DFT results

hexagonal gadolinium indate, ion: O, by: vacancy, charge: 0, directions: 1 by r²SCAN (on a learned potential's structures, which DFT didn't relax again where its forces were small, with any size correction from that potential's own relaxations) => migration barrier for O by vacancies in a neutral cell along the easiest path 1.94 eV